Task: estimate the r²SCAN result for FePd5Pt6 (Immm).
Answer: N(E_F) with SOC 1.04 per eV per atom